We ran RPBE//r²SCAN+rVV10 on the reaction N-H* + Hf(NEt2)4 → N-Hf(NEt2)3* + HNEt2 (first ligand exchange) on β-Si3N4(0001) surface with 6.0 NH2/nm² and 6.0 NH/nm² (periodic surface cell, 1.50 nm²) (remark: r2SCAN+rVV10 missed its lab check on barriers) and found that its forward reaction barrier from the adsorbed state is 2.22 eV, its TS energy vs. separated reactants is 3.00 eV and its Ea,rev (from adsorbed products) is 0.15 eV. When the etch step (*Si)SiH2(OH) + H(g) → *Si• + SiH3(OH)(g) (H• breaking the last Si-Si back bond) on Si(111):H (1 H per top Si) (supercell cross-section 1.15 nm²) is calculated with r²SCAN+rVV10 (remark: this method missed its lab check on barriers; no saddle was found; semilocal DFT tends to lower or remove radicals' barriers), the kinetic barrier from the starting point of the reaction pathway is 0.00 eV.